First-principles data

At the strained cells' stresses (r²SCAN+rVV10) level, tetragonal AgCuZnSiTe4 (I-4, no. 82) (temperature: 600, bands: hse06, carriers: holes, doping: 19) shows a longitudinal modulus, as AMSET was given it of 85 GPa.

At the r2SCAN level, tetragonal W2AlSi3 (P4mm, no. 99) shows a net magnetic moment of 0.0 μB/atom.

According to r²SCAN, from the Fermi surface, monoclinic Hf4S (P2/c, no. 13) has a mean plasma frequency of 2.58 eV.

According to r²SCAN+rVV10, monoclinic Mg2RuSi2 (C2/m, no. 12) has a volume of 17 Å³/atom.